compound; symmetry; system; functional; remark; surface energy per unit area [J/m²]
tetragonal Ni5 Sb5 Ti4(121) surface; I-4; ISPIN = 1; r2SCAN; -; 1.6
CuAu-I ordered In0.5Ga0.5As(001) surface; -; -; r2SCAN; -; 0.8
trigonal C12 K3 Si2(0001) surface; P-3m1; -; r2SCAN; -; 0.2
monoclinic As2 Cu2 O7(110) surface; C2/c; -; r2SCAN+U; -; 0.6
monoclinic N3 Ni1 Zr2(111) surface; P2_1/m; -; r2SCAN; -; 1.3
tetragonal Ba2 Cu4 P5 Rh2(107) surface; I4/mmm; -; r2SCAN; -; 0.8
NbCoP; Pnma; (101) surface; r2SCAN; -; 2.5
Y3W2SbO12; P2; (21-1) surface; r2SCAN; -; 0.8
cubic O6 Pb2 Rh1 Ta1(331) surface; Fm-3m; -; r2SCAN; -; 1.2
Cd3Sb2O6; Pbam; (100) surface; r2SCAN; -; 0.5
V3WRe5Al; I4/mmm; (114) surface; r2SCAN; -; 3.6
monoclinic C4 Eu3 Ir1(311) surface; C2/m; -; r2SCAN+rVV10; -; 1.1
monoclinic Cu2 N1 S4(001) surface; P2/m; -; r2SCAN+rVV10; -; 0.0
Cs6Pb5GaBr18; P-1; (10-2) surface; r2SCAN+rVV10; perhaps lowered by a distortion; 0.2
rhombohedral B4 Hf2 N4 Zr5(10-17) surface; R-3m; -; r2SCAN; -; 2.2
orthorhombic Ni7 Sn6 Zr6(021) surface; C222; -; r2SCAN; -; 1.9